Relaxed structures from a DFT study of B substituting for Si at the coincidence interface of tetragonal MoSi2(110) with bcc Ta(110)

They can include metastable forms and reference structures, such as a clean host or a free molecule. Learned potentials proposed many of the starting structures, and made any amorphous part.

A slab (BMo36Si71Ta56), relaxed in r2SCAN with the first 32 atoms held:
164
Lattice="-4.5389 7.8367 0 -9.0132 -7.8367 0 0 0 33.63" pbc="T T F"
Ta -7.262 -4.16 13.429
Ta -6.917 -1.425 13.429
Ta -9.532 -0.241 13.429
Ta -9.186 2.494 13.429
Ta -10.166 -5.785 13.518
Ta -9.808 -2.969 13.505
Ta -4.371 -2.615 13.505
Ta -12.436 -1.866 13.518
Ta -1.448 -0.833 13.539
Ta -4.013 0.201 13.518
Ta -12.078 0.949 13.505
Ta -6.64 1.304 13.505
Ta -3.718 3.086 13.539
Ta -6.283 4.119 13.518
Si -9.293 -4.246 15.746
Si -4.886 -1.339 15.746
Si -11.563 -0.327 15.746
Si -7.155 2.58 15.746
Si -7.067 -5.445 15.807
Si -4.843 -4.058 15.807
Mo -7.089 -2.792 15.85
Si -9.337 -1.526 15.807
Si -7.112 -0.139 15.807
Si -2.609 -0.108 15.824
Mo -9.359 1.126 15.85
Si -2.557 2.36 15.824
Si -4.878 3.811 15.824
Si -4.827 6.279 15.824
Mo -9.31 -6.771 15.909
Mo -11.58 -2.852 15.909
Mo -4.868 1.186 15.909
Mo -7.138 5.105 15.909
Ta -8.697 -5.038 6.498
Ta -5.797 -3.349 6.491
Ta -8.382 -2.234 6.491
Ta -2.896 -1.663 6.495
Ta -10.966 -1.12 6.498
Ta -5.482 -0.545 6.498
Ta -8.067 0.569 6.491
Ta -2.583 1.127 6.505
Ta -10.651 1.684 6.491
Ta -5.166 2.255 6.495
Ta -7.752 3.374 6.498
Ta -2.27 3.917 6.495
Ta -4.852 5.045 6.505
Ta -4.539 7.835 6.495
Ta -10.146 -5.873 8.775
Ta -7.247 -4.191 8.76
Ta -9.833 -3.074 8.764
Ta -4.346 -2.509 8.764
Ta -12.416 -1.955 8.774
Ta -6.932 -1.393 8.76
Ta -1.448 -0.832 8.776
Ta -9.517 -0.272 8.76
Ta -4.033 0.29 8.774
Ta -12.103 0.844 8.764
Ta -6.615 1.409 8.764
Ta -9.201 2.526 8.76
Ta -3.718 3.086 8.776
Ta -6.302 4.208 8.774
Ta -8.708 -5.014 11.094
Ta -5.781 -3.348 11.096
Ta -8.398 -2.235 11.097
Ta -2.878 -1.687 11.132
Ta -10.977 -1.096 11.094
Ta -5.471 -0.569 11.094
Ta -0.019 0.021 11.132
Ta -8.05 0.57 11.096
Ta -2.583 1.127 11.113
Ta -10.667 1.683 11.097
Ta -5.147 2.232 11.132
Ta -7.74 3.349 11.094
Ta -2.288 3.94 11.132
Ta -4.852 5.045 11.113
Si -8.205 -6.076 18.087
Mo -10.459 -4.769 18.097
Mo -5.955 -4.751 18.065
Si -8.208 -3.464 18.065
Si -10.474 -2.159 18.086
Si -5.972 -2.122 18.063
Mo -12.729 -0.851 18.094
Mo -8.224 -0.833 18.064
Mo -3.72 -0.815 18.096
Si -10.476 0.456 18.061
Si -5.974 0.493 18.087
Si -1.451 0.476 18.099
Si -8.241 1.797 18.064
Si -3.714 1.778 18.099
Mo -5.989 3.103 18.097
Si -8.244 4.41 18.086
Si -3.72 4.393 18.098
Si -5.985 5.696 18.098
Si -7.072 -5.399 20.349
Si -4.839 -4.105 20.348
Mo -7.089 -2.793 20.346
Si -9.338 -1.481 20.344
Si -4.832 -1.482 20.338
Si -11.616 -0.184 20.335
Si -7.109 -0.187 20.343
Si -2.59 -0.185 20.348
Mo -9.358 1.126 20.343
Si -7.098 2.437 20.347
Si -4.861 3.731 20.348
Si -4.842 6.356 20.344
Mo -9.331 -6.713 20.353
Si -9.35 -4.106 20.353
Mo -11.602 -2.793 20.352
Mo -4.845 1.126 20.356
Si -2.572 2.439 20.352
Mo -7.117 5.046 20.353
Si -8.222 -6.071 22.642
Mo -10.47 -4.752 22.614
Mo -5.954 -4.752 22.611
Si -8.208 -3.443 22.618
Si -10.478 -2.15 22.613
Si -5.971 -2.144 22.612
Mo -12.737 -0.84 22.596
Mo -8.225 -0.834 22.61
Mo -3.704 -0.829 22.606
Si -10.477 0.477 22.609
Si -5.969 0.479 22.616
Si -1.434 0.485 22.601
Si -8.242 1.772 22.611
Si -3.726 1.785 22.612
Mo -5.98 3.088 22.608
Si -8.229 4.402 22.631
Si -3.704 4.384 22.603
Si -6 5.69 22.592
Mo -11.598 -2.802 24.849
Si -2.681 -0.071 24.795
Mo -4.858 1.133 24.848
Si -4.741 6.267 24.76
Mo -9.342 -6.725 24.851
Si -7.075 -5.396 24.903
Si -9.353 -4.137 24.923
Si -4.834 -4.105 24.881
Mo -7.079 -2.786 24.861
Si -9.336 -1.49 24.9
Si -4.815 -1.473 24.914
Si -11.621 -0.19 24.9
Si -7.115 -0.187 24.911
Mo -9.364 1.119 24.862
Si -2.562 2.448 24.946
Si -7.11 2.455 24.892
Si -4.862 3.714 24.901
Mo -7.086 5.066 24.872
B -1.404 -0.768 26.167
Mo -5.95 -4.737 27.025
Mo -8.244 -0.855 27.046
Mo -12.834 -0.837 27.03
Mo -3.591 -0.813 27.026
Mo -5.989 3.051 27.022
Si -8.231 -6.059 27.149
Mo -10.499 -4.752 27.1
Si -8.177 -3.448 27.138
Si -10.54 -2.192 27.117
Si -5.961 -2.148 27.134
Si -10.494 0.518 27.144
Si -8.227 4.394 27.131
Si -3.736 4.393 27.135
Si -5.912 0.481 27.159
Si -8.264 1.743 27.159
Si -3.785 1.792 27.177
Si -6.044 5.5 27.472

A slab (BMo36Si71Ta56), relaxed in r2SCAN with the first 32 atoms held:
164
Lattice="-4.5389 7.8367 0 -9.0132 -7.8367 0 0 0 33.63" pbc="T T F"
Ta -7.262 -4.16 13.429
Ta -6.917 -1.425 13.429
Ta -9.532 -0.241 13.429
Ta -9.186 2.494 13.429
Ta -10.166 -5.785 13.518
Ta -9.808 -2.969 13.505
Ta -4.371 -2.615 13.505
Ta -12.436 -1.866 13.518
Ta -1.448 -0.833 13.539
Ta -4.013 0.201 13.518
Ta -12.078 0.949 13.505
Ta -6.64 1.304 13.505
Ta -3.718 3.086 13.539
Ta -6.283 4.119 13.518
Si -9.293 -4.246 15.746
Si -4.886 -1.339 15.746
Si -11.563 -0.327 15.746
Si -7.155 2.58 15.746
Si -7.067 -5.445 15.807
Si -4.843 -4.058 15.807
Mo -7.089 -2.792 15.85
Si -9.337 -1.526 15.807
Si -7.112 -0.139 15.807
Si -2.609 -0.108 15.824
Mo -9.359 1.126 15.85
Si -2.557 2.36 15.824
Si -4.878 3.811 15.824
Si -4.827 6.279 15.824
Mo -9.31 -6.771 15.909
Mo -11.58 -2.852 15.909
Mo -4.868 1.186 15.909
Mo -7.138 5.105 15.909
Ta -8.698 -5.039 6.498
Ta -5.798 -3.35 6.491
Ta -8.383 -2.235 6.491
Ta -2.897 -1.664 6.495
Ta -10.967 -1.121 6.498
Ta -5.483 -0.546 6.498
Ta -8.067 0.568 6.491
Ta -2.584 1.126 6.505
Ta -10.652 1.683 6.491
Ta -5.166 2.254 6.495
Ta -7.752 3.373 6.498
Ta -2.27 3.916 6.495
Ta -4.853 5.044 6.505
Ta -4.54 7.834 6.495
Ta -10.147 -5.874 8.774
Ta -7.248 -4.191 8.76
Ta -9.834 -3.075 8.764
Ta -4.346 -2.51 8.764
Ta -12.416 -1.956 8.774
Ta -6.933 -1.393 8.76
Ta -1.449 -0.833 8.776
Ta -9.517 -0.273 8.76
Ta -4.034 0.29 8.774
Ta -12.104 0.843 8.764
Ta -6.616 1.409 8.764
Ta -9.202 2.525 8.76
Ta -3.718 3.085 8.776
Ta -6.303 4.208 8.774
Ta -8.709 -5.015 11.094
Ta -5.781 -3.348 11.096
Ta -8.399 -2.236 11.096
Ta -2.878 -1.687 11.132
Ta -10.978 -1.096 11.094
Ta -5.471 -0.57 11.094
Ta -0.019 0.021 11.132
Ta -8.05 0.57 11.096
Ta -2.583 1.126 11.113
Ta -10.668 1.682 11.096
Ta -5.148 2.232 11.132
Ta -7.741 3.349 11.094
Ta -2.288 3.939 11.132
Ta -4.853 5.044 11.113
Si -8.206 -6.076 18.088
Mo -10.461 -4.768 18.093
Mo -5.955 -4.751 18.06
Si -8.206 -3.461 18.068
Si -10.475 -2.158 18.087
Si -5.97 -2.12 18.066
Mo -12.731 -0.85 18.093
Mo -8.224 -0.832 18.06
Mo -3.719 -0.816 18.095
Si -10.478 0.456 18.064
Si -5.974 0.492 18.089
Si -1.454 0.475 18.102
Si -8.24 1.798 18.064
Si -3.714 1.777 18.1
Mo -5.988 3.103 18.093
Si -8.244 4.412 18.089
Si -3.722 4.394 18.1
Si -5.984 5.696 18.101
Si -7.07 -5.395 20.342
Si -9.351 -4.102 20.346
Si -4.84 -4.101 20.346
Mo -7.088 -2.79 20.339
Si -9.339 -1.478 20.342
Si -11.621 -0.184 20.347
Si -7.106 -0.188 20.346
Mo -9.359 1.127 20.335
Si -7.099 2.438 20.346
Mo -9.336 -6.71 20.351
Mo -11.604 -2.791 20.35
Si -4.832 -1.482 20.358
Si -2.594 -0.187 20.363
Mo -4.845 1.128 20.352
Si -2.577 2.438 20.35
Si -4.86 3.733 20.351
Mo -7.114 5.045 20.352
Si -4.846 6.358 20.351
Si -8.216 -6.059 22.609
Mo -10.474 -4.751 22.601
Mo -5.953 -4.751 22.597
Si -8.204 -3.436 22.594
Si -10.484 -2.143 22.61
Mo -12.741 -0.831 22.604
Mo -8.225 -0.829 22.597
Mo -3.717 -0.837 22.619
Si -10.475 0.482 22.605
Si -5.963 0.472 22.614
Si -1.448 0.477 22.616
Si -8.24 1.776 22.609
Si -3.725 1.772 22.613
Mo -5.977 3.087 22.605
Si -8.238 4.401 22.615
Si -3.714 4.397 22.611
Si -5.996 5.694 22.614
Si -5.944 -2.127 22.672
Mo -9.335 -6.709 24.848
Mo -11.609 -2.789 24.849
Mo -7.115 -2.804 24.823
Mo -9.354 1.131 24.846
Mo -4.844 1.103 24.846
Mo -7.133 5.057 24.846
Si -7.057 -5.392 24.881
Si -9.355 -4.103 24.885
Si -4.853 -4.035 24.876
Si -9.329 -1.466 24.881
B -4.657 -1.381 24.946
Si -11.625 -0.185 24.885
Si -7.056 -0.232 24.877
Si -2.629 -0.207 24.869
Si -7.091 2.443 24.879
Si -2.574 2.437 24.885
Si -4.867 3.73 24.886
Si -4.846 6.364 24.89
Si -5.895 -2.105 26.886
Mo -10.474 -4.751 27.033
Mo -5.95 -4.725 27.034
Mo -12.734 -0.826 27.038
Mo -8.2 -0.84 27.035
Mo -3.721 -0.84 26.989
Mo -5.974 3.089 27.034
Si -8.232 -6.061 27.116
Si -8.184 -3.419 27.112
Si -10.49 -2.164 27.114
Si -10.451 0.503 27.106
Si -5.951 0.51 27.108
Si -1.422 0.495 27.104
Si -3.741 1.746 27.112
Si -8.251 1.763 27.097
Si -8.205 4.401 27.107
Si -3.695 4.42 27.119
Si -6.019 5.686 27.114
